hydrogen interstitial (H_i) in a-In-Ga-Zn-O with In:Ga:Zn = 1:1:2, simulation cell of 162 atoms, sample ID 3, Fermi level at the conduction band bottom, energies vs. ½H₂; r2SCAN (remark: a learned potential made the glass; not checked against measurements; includes a lasting rearrangement of the glass); most-stable-site formation energy (charge -1, OH plus two adjacent trapped electrons) 0.81 eV
amorphous In-Zn-O with In:Zn = 5:1, In atom (bonded to 6 O; 3.52 Å from the defect) at an O vacancy holding two H (charge 0; as two H on metals; the missing O was bonded to 3 In; nearest metals In at 2.0 Å, In at 2.1 Å, In at 2.3 Å, In at 2.8 Å and In at 3.3 Å); r2SCAN (remark: such values missed their lab check, which had only other elements; a learned potential made the glass; the sign means little, as η is near 1); ¹¹⁵In quadrupolar coupling constant C_Q -200 MHz; EFG asymmetry parameter η 0.97
isolated neutral P–La atom pair, lowest state found, referenced to the free atoms; scalar-relativistic LDA (remark: not checked against measurements); interatomic potential energy U(r) at r = 0.25 Å 8768.7 eV; interatomic potential energy U(r) at r = 0.3 Å 5807.4 eV; interatomic potential energy U(r) at r = 0.35 Å 3913.0 eV; interatomic potential energy U(r) at r = 0.4 Å 2728.9 eV; interatomic potential energy U(r) at r = 0.45 Å 1974.0 eV; interatomic potential energy U(r) at r = 0.5 Å 1472.9 eV
amorphous In-Ga-Zn oxide (In:Ga:Zn = 2:1:1), O atom (neighbours Ga at 1.84 Å (which has 3 O), In at 2.13 Å (6 O), In at 2.15 Å (6 O); 3.07 Å from the defect) at an O vacancy (charge 0; the missing O was bonded to 1 In, 1 Ga and 1 Zn; nearest metals Zn at 1.5 Å, Ga at 1.7 Å, In at 2.1 Å, Ga at 2.9 Å and Zn at 3.5 Å); r2SCAN with half a core hole (remark: such values missed their lab check; a learned potential made the glass); change in oxygen K-edge X-ray absorption onset energy from that of the same atom without the defect -0.48 eV; O K-edge XANES centroid shift (same atom, with defect minus without) 0.13 eV
cubic TaC (space group Fm-3m), N diffusing interstitially, p(NH₃) = p(H₂) = 1 bar, assuming a dilute solution and no compound formation; RPBE + harmonic transition-state theory on rescaled r2SCAN geometries and vibrations (remark: not checked against measurements); base-10 logarithm of the permeability in atoms per meter per second at 100 °C -54.9; base-10 logarithm of the permeability in atoms per meter per second at 400 °C -19.8; base-10 logarithm of the permeability in atoms per meter per second at 800 °C -3.4
zinc-blende GaAs, Pd-on-Ga substitution, q = -1, defect density 1×10²⁰ cm⁻³, RTA at 300 K, without phonon-carrier scattering; HSE06 (partly with r2SCAN force constants) + T-matrix and Boltzmann transport (remark: the same calculation in r2SCAN missed its lab check on dopants that give free carriers; the defect's scattering is probably a little low; rough, as its electronic state depends on the k-points; rough, as an atom is too loosely held to be harmonic; the force constants are rough); ν at 50% cumulative κL 2.1 THz; phonon MFP at 50% thermal conductivity accumulation 77 nm
In-site-doped In₂O₃ (Ia-3) with [W]/([W] + [In]) = 3.12% (9.5×10²⁰ cm⁻³), periodically repeated neutral dopants, site with 6 O neighbors and point symmetry 2, r2SCAN lattice constants of the pristine host, no SOC; r2SCAN (remark: the same calculation in HSE06 missed its lab check; another form is close in energy, and other methods may prefer it); Burstein–Moss shift ΔEBM (undoped host, rigid bands, same electron concentration) 1.221 eV; optical effective mass m*_opt from rigidly filling the undoped host's conduction band with as many electrons 0.389 m0; unscreened intraband plasma energy ħω_p of the dopant-free host with the Fermi level rigidly shifted to the same electron density 1.84 eV
1,2,4-triazole adsorbed on Si(100)-(2×1), with one H on each dimer atom, coverage 0.85 per nm², intact; rev-vdW-DF2//r2SCAN+rVV10 (remark: not checked against measurements); E_slab+ads − E_slab − E_ads,free -0.26 eV
tetragonal NbP (space group I4₁md), free-standing (100) slab, 0.67 nm thick,, 4 monolayers, 300 K, transport along [001]; r2SCAN (remark: not checked against measurements); conductance per unit width in the ballistic limit 2.39 G₀/nm; area-normalized ballistic conductance 0.276 ×10¹⁵ S/m²; ratio of ballistic conductance per cross-sectional area to that of the bulk 10.9; σ/σ_bulk (same constant τ) 8.81
tetragonal (P4mm) BaTiO₃(001) sandwiched between short-circuited Pt(001) electrodes, 16 cation planes thick, ending in TiO2 below and BaO above, fcc Pt strained to fit the film, abrupt single-domain model, polarized toward the top interface, reached by spontaneous reversal from the opposite polarity, planes counted from the interface that the polarization points away from; r2SCAN+rVV10 (remark: not checked against measurements); layer-projected DOS at the Fermi energy, cation layer 7 7.8e-06 per eV per cation; layer-projected DOS at the Fermi energy, cation layer 8 9.7e-08 per eV per cation; layer-projected DOS at the Fermi energy, cation layer 9 3.5e-06 per eV per cation; layer-projected DOS at the Fermi energy, cation layer 10 4.8e-08 per eV per cation; layer-projected DOS at the Fermi energy, cation layer 11 3.9e-05 per eV per cation; layer-projected DOS at the Fermi energy, cation layer 12 1.1e-06 per eV per cation
isolated neutral Y–Te atom pair, lowest of the calculated electronic states; scalar-relativistic r2SCAN; HOMO level at 0.35 Å separation -4.37 eV; HOMO level at 0.4 Å separation -3.27 eV; HOMO level at 0.45 Å separation -3.66 eV; HOMO level at 0.5 Å separation -4.46 eV; HOMO level at 0.6 Å separation -4.55 eV; HOMO level at 0.7 Å separation -3.82 eV
rutile SnO₂, Sn monovacancy, charge -2, spin 1, about Ci symmetry, nucleus: Sn with 6 O at 1.97 to 2.11 Å, 3.41 Å from the atom with the most spin, mean of 2 alike; PBEsol on HSE06 geometries (remark: this charge is never the stable one); spin density integrated over the atom's Voronoi cell -0.001 electrons
a-InGaZnO (In:Ga:Zn = 2:1:2), Zn atom (bonded to 4 O at 1.85 to 2.04 Å), defect-free quenched configuration #4; r2SCAN with semicore states (remark: such values missed their lab check; a learned potential made the glass); zinc-67 quadrupolar coupling C_Q -25.1 MHz
reaction MoH2Cp2* → MoH2(cyclo[CCHCHCHCH])(Cp)* + H* on Mo(110) precovered with 1.1 (Cp) per nm², supercell area of 1.75 nm²; harmonic transition-state theory on rev-vdW-DF2 (remark: this method missed its lab check on clean surfaces' barriers; it may split as it lands; may be too fast, as any rise to the separated fragments isn't counted); log10 of the forward rate constant in s⁻¹ at 200 °C 4.6; log10 of the forward rate constant in s⁻¹ at 300 °C 6.1; log10 of the forward rate constant in s⁻¹ at 400 °C 7.2
loss of one H atom from adsorbed SiHI to the surface, forming SiI* and H*, on Si-terminated WSi₂(112) in the tetragonal phase; RPBE//rev-vdW-DF2 (remark: the barrier may be too low, as DFT didn't follow the whole path); reaction barrier measured from the adsorbed reactant 0.58 eV
reaction in which aqueous H₂O₂ retains its O–O bond while splitting the Nb–N bond of a NbO(OH)₂-NHNbO(OH)₂ cluster mimicking an oxidized niobium nitride surface, plus 3 explicit H2O, etchant conc. 1 M, route beginning with attachment of the incoming group to the metal; PBE0-D3(BJ)/SMD//B3LYP-D4 (remark: this method missed its lab check; rough, as its top isn't a saddle; the metal has fewer neighbors than in many solids, so may react far more easily than its film; the metal may hold too few waters; ωB97M-V's barriers on metals are below measured ones; forms with a further bridge, which can be much lower, were left out); overall free-energy barrier ΔG‡ (25 °C, largest climb from the reactants or any earlier minimum, even an off-pathway one) 30.6 kJ mol⁻¹; log10 of the pseudo-first-order Eyring rate constant per bond in s⁻¹ at 25 °C and 1 mol/L etchant 7.4
low-density a-InGaZnO₄ (ρ = 5.24 g/cm³), O atom (bonded to 2 In and 1 Ga; 3.10 Å from the defect) at an O vacancy (charge +2; the missing O was bonded to 1 In, 1 Ga and 1 Zn; nearest metals In at 2.2 Å, Zn at 2.2 Å, Ga at 2.8 Å, Zn at 3.1 Å and In at 3.5 Å); r2SCAN (remark: such values missed their lab check; a learned potential made the glass; includes a lasting rearrangement of the glass); C_Q(¹⁷O) 5.30 MHz; EFG asymmetry parameter η 0.24
C on the N site at the 180° domain boundary on the (21-30) plane in wurtzite AlN, wall: IDB*, kink spacing: 2½ cells, step: motion of these kinks, biaxial strain normal to polar axis: -2%, defect charge: -1, wall area per defect: 81 Å²; r2SCAN on r2SCAN+rVV10 geometries (remark: not checked against measurements); domain-wall motion barrier without the defect, for the same wall area 1.248 eV
SiCH₃* + H* → CH₄* + Si* on an Si-terminated CoSi₂(111) slab; rev-vdW-DF2 (remark: not checked against measurements); ΔE of reaction with adsorbates at infinite separation 0.51 eV
amorphous SiO2 with 4.1 OH per nm², (benzene)(1,3-cyclohexadiene)ruthenium adsorbed, 1.45 nm² cell; rev-vdW-DF2//r2SCAN+rVV10 (remark: not checked against measurements; one patch of a glass that a learned potential made; the slab has a lower form); ΔE_ads for the molecularly adsorbed state (negative = stable) -0.96 eV
Hf on In's site with added H near the interface of amorphous HfO2 on amorphous In3GaZn2O8, 3.1 Å into the amorphous In3GaZn2O8 from interface 1; HSE06 (remark: one site in one model; not checked against measurements); passivation reaction energy referenced to H₂ molecules, with the Fermi level at mid-gap of amorphous In₃GaZn₂O₈ (negative = exothermic) -1.33 eV
w-GaN:Sc with Sc at 33.3% of cation sites, (0001) film, equibiaxial strain +3%, one SQS realization, cell contents Ga₃₂Sc₁₆N₄₈; r2SCAN+rVV10; unit-cell volume per cation site 25.05 Å3; axial ratio 1.474; mean wurtzite internal parameter u 0.4025; in-plane film stress, averaged over the two in-plane directions (tensile > 0) 7.9 GPa
amorphous-phase In₂O₃, O atom (neighbours In at 2.07 Å (which has 5 O), In at 2.17 Å (6 O), In at 2.24 Å (6 O); 2.66 Å from the defect) at an O vacancy (charge +2; the missing O was bonded to 4 In; nearest metals In at 2.1 Å, In at 2.2 Å, In at 2.3 Å, In at 2.7 Å and In at 3.5 Å), broadening of 1 eV, energy axis shifted so the ZnO peak matches experiment; LAK with a full core hole on r2SCAN geometries (remark: not checked against measurements; a learned potential made the glass; the structure isn't a minimum in HSE06; includes a lasting rearrangement of the glass); O K-edge absorption cross section at the 1st of 4 peaks 0.98 Mb; maximum cross-section σ_max of O K-edge absorption peak 2 of 4 0.53 Mb; O K-edge NEXAFS cross section at the 3rd of 4 maxima 0.72 Mb; O K-edge XAS intensity at the top of peak 4 of 4 (as a cross section) 0.51 Mb
reaction Co(CH3CH(CH3)NCHCHNC(CH3)CH3)(iPr-dad)* → Co(iPr-dad)* + CH3CH(CH3)NCHCHNC(CH3)CH3* on Al/Co-terminated CoAl(110), iPr-dad: 1,4-diisopropyl-1,4-diazabutadiene; rev-vdW-DF2 (remark: the barrier may be far too high, as the path may not begin at the reactant's lowest pose); Co-N separation at the saddle point for the dissociating bond 3.08 Å; imaginary frequency of the transition state (magnitude, rigid slab) 110 cm^-1; Bader charge on the adsorbate in the transition state (net) -1.59 e; ΔE_ZPE‡ for the forward reaction 0.05 eV